First-principles data

1. N_O+F near the a-SiO2/a-InGaZnO4 interface (model 2), at a depth of 6.4 Å in amorphous InGaZnO4 from interface 1: r²SCAN (remark: one site in one model; includes a wider rearrangement of the stack; an unsure charge correction; a nearby site is lower; a lower state of another sort isn't counted; not checked against measurements) binding energy (positive if bound) relative to interstitial F 7.0 Å into the amorphous InGaZnO4 (Fermi level at the VBM of amorphous InGaZnO4) 0.25 eV